DFT results

Crystal; System; Method; Remark; Result
clean Si(100)-p(2×2) with buckled dimers; "surface Si atom (bonded to 3 Si, and to Al of the adsorbate; 0.2 Å below the adsorbate-free surface's top heavy atom; one of 2 alike) beside reacted AlMe2Cl (split into CH3AlCl (on Si) and CH3 (on Si)), at a coverage of 0.85/nm²"; r2SCAN on r2SCAN+rVV10 geometries; other products may be lower; "Bader effective charge of silicon in the ground state -0.32 e; net Bader charge of the core-ionized silicon atom, core-hole charge included -1.43 e; spread of the Si 2p3/2 initial-state shifts across like atoms (highest minus lowest) 0.26 eV"
β-trisilicon tetranitride; N-site Sb (Sb_{N}), charge state -2, at the N site coordinated by 3 Si at 1.73–1.74 Å; r2SCAN meta-GGA; -; "net atomic charge from Bader analysis for one Si atom 1.8 Å from the center of the defect 1.46 e; net atomic charge from Bader analysis for one Si atom 1.9 Å from the center of the defect 2.13 e; net atomic charge from Bader analysis for one Si atom 2.0 Å from the center of the defect 2.04 e; net atomic charge from Bader analysis for one N atom 2.8 Å from the center of the defect -2.31 e; q_Bader(N) at 2.9 Å from the defect centre (mean of 2 atoms, lower-valued of 2 distinct sets there) -2.31 e; N QTAIM charge (single atom, 2.9 Å from the defect centre, higher-valued of 2 site types there) -2.20 e"
1 ML H(fcc)/Ru(0001); "Si atom (in I3Si; bonded to 3 I, and to Ru of the surface) of reacted SiI4 (split into I3Si (on Ru) and I (on Ru)), at a coverage of 0.99/nm²"; r2SCAN on r2SCAN+rVV10 geometries; other products may be lower; "Bader effective charge of silicon in the ground state 1.47 e; net Bader charge of the core-ionized silicon atom, core-hole charge included 0.38 e; ΔN_Bader of the adsorbate (core-hole state minus ground state, overestimates charge transfer) 1.07"
bare Ir(111); "Si atom (in C2H6NSi; bonded to N, and to 3 Ir of the surface) of reacted SiH3(NMe2) (split into C2H6NSi (on Ir) and 3 × H (on Ir)), coverage 0.98 per nm²"; r2SCAN on r2SCAN+rVV10 geometries; other products may be lower; "Bader effective charge of silicon in the ground state 2.19 e; net Bader charge of the core-ionized silicon atom, core-hole charge included 1.08 e; ΔN_Bader of the adsorbate (core-hole state minus ground state, overestimates charge transfer) 1.95"
adsorbate-free (111) surface of CoSi2 with Si/Co/Si as its top three atomic layers; "surface Si atom (bonded to 3 Co and 3 Si, and to Co of the adsorbate; 0.1 Å above the adsorbate-free surface's top heavy atom) beside intact adsorbed CoCp(CO)2, at a coverage of 0.91/nm²"; r2SCAN on r2SCAN+rVV10 geometries; partly dissociated, with a bond stretched by over 18%; "Bader effective charge of silicon in the ground state 0.52 e; net Bader charge of the core-ionized silicon atom, core-hole charge included -0.40 e"
Mo(110), with half a layer of O in threefold hollows (2×1); "Si atom (in SiH2; bonded to 2 H, and to 2 O of the surface) of reacted SiH2I2 (split into SiH2 (on O) and 2 × I (on Mo)), coverage 0.89 per nm²"; r2SCAN on r2SCAN+rVV10 geometries; other products may be lower; "Bader effective charge of silicon in the ground state 2.88 e; net Bader charge of the core-ionized silicon atom, core-hole charge included 2.47 e; ΔN_Bader of the adsorbate (core-hole state minus ground state, overestimates charge transfer) 0.78"
α-cristobalite SiO2(101) with 4.9 single silanols per nm²; "Si atom (in C4H11NSi; bonded to H and N, and to O of the surface) of the adsorbed product of the step O-SiH2(NEt2)* + H → O-SiH(NEt2)* + H2 (earlier: SiH2(NEt2)2 binds at O-H and loses NEt2 as HNEt2), coverage 0.61 per nm²"; r2SCAN on r2SCAN+rVV10 geometries; the product may have lower forms; "Bader effective charge of silicon in the ground state 2.18 e; net Bader charge of the core-ionized silicon atom, core-hole charge included 2.00 e; Si atomic spin moment (ground state) 0.26 Bohr magnetons; local spin magnetic moment on Si in the core-hole state 0.22 Bohr magnetons; ΔN_Bader of the adsorbate (core-hole state minus ground state, overestimates charge transfer) 0.27"
Cu(111) (clean surface); Si atom (bonded to 2 N and 2 C) of intact adsorbed SiMe2(NMe2)2, at a coverage of 1.14/nm²; r2SCAN on r2SCAN+rVV10 geometries; -; Bader effective charge of silicon in the ground state 2.91 e